Simulation summary

We ran SCAN+rVV10 on a (10-10) film of Sr2NiCu (about 7 Å thick (on the ordered crystal's own axes)) and found that its electron work function is 2.94 eV. When YCo2AlC(100) in Cmcm (film 3.8 angstroms in thickness) is calculated with DFT-r2SCAN, the electron work function is 3.93 eV. When BaZnIn(010) in C2/m (film 10.0 angstroms in thickness) is calculated with DFT-HSE06, the electron work function is 3.03 eV. When the (100) surface of HfPd2Si2 in I4/mmm (3.9 Å film) is calculated with WC, the electron work function is 4.56 eV. We ran rVV10 on a two-dimensional crystal of TiHfTaSe6 in Cm (1-layer) and found that its electron work function is 5.13 eV. When PdZn3(100) in I4/mmm (film 7.5 angstroms in thickness) is calculated with DFT-PBEsol, the electron work function is 4.41 eV. We ran r²SCAN+D3(BJ) on a two-dimensional crystal of PtNb2S4Se2 in C2/m (layer count 2) and found that its electron work function is 5.37 eV. We ran DFT-HSE06 on ordered Sr0.5Ca1.5Zn(110) in P4mm (film 5.3 angstroms in thickness) and found that its electron work function is 2.71 eV. When Y5PdIn4(110) in P4/mmm (film 9.9 angstroms in thickness) is calculated with DFT (LDA), the electron work function is 3.12 eV. When YNi2In(10-10) in P63/mmc (film 7.5 angstroms in thickness) is calculated with DFT-HSE06, the electron work function is 3.53 eV. We ran HISS on Ti2NbC(010) in C2/m (film 10.6 angstroms in thickness) and found that its electron work function is 3.19 eV. When Pd5Al6(110) in C2/m (film 11.0 angstroms in thickness) is calculated with r²SCAN+rVV10, the electron work function is 4.37 eV. We ran DFT-HSE06 on a (010) film of Sc4FeGa (about 12 Å thick (on the ordered crystal's own axes), with Hf for the outermost Sc) and found that its electron work function is 3.56 eV. When an arsenic-on-selenium substitution (next to 1 Nb and 2 Ti) in a sheet of Nb2TiSe6 (1 in every 18 substituted) is calculated with DFT-HSE06 (remark: doubtful), the electron work function is 5.07 eV. We ran DFT-HSE06 on the (11-20) surface of Co3Ag in P-6m2 (7.7 Å film) (remark: doubtful) and found that its electron work function is 4.14 eV. We ran r²SCAN+D3(BJ) on a two-dimensional crystal of copper carbodiimide in Cmcm (1-layer) and found that its electron work function is 5.12 eV. We ran optB86b-vdW on the (100) surface of SrRu2SiP in I4mm (6.2 Å film) and found that its electron work function is 4.04 eV. When MgYRh4Sb2(11-20) in R-3m (film 4.4 angstroms in thickness) is calculated with DFT-HSE06, the electron work function is 3.50 eV. When a sheet of SnMoSe3Te in Pm (2 layers) is calculated with HSE12s (remark: doubtful), the electron work function is 5.72 eV. When YZrAs(100) in P4/nmm (film 10.2 angstroms in thickness) is calculated with DFT-r2SCAN, the electron work function is 3.59 eV. We ran TM on Li2BaCd2Ge2(10-11) in R-3m (film 11.7 angstroms in thickness) and found that its electron work function is 3.46 eV. We ran r²SCAN+D4 on the (001) surface of Al in P4132 (5.2 Å film) and found that its electron work function is 4.29 eV. Experiment gives Al (fcc, Fm-3m) a work function of 4.41 eV ((001) face). When manganese diantimonide(001) in Pa-3 (film 6.5 angstroms in thickness) is calculated with DFT-HSE06 (remark: doubtful), the electron work function is 4.68 eV. We ran MS-PBEl on MgPd5Al4(101) in P4/mmm (film 8.9 angstroms in thickness) and found that its electron work function is 4.06 eV.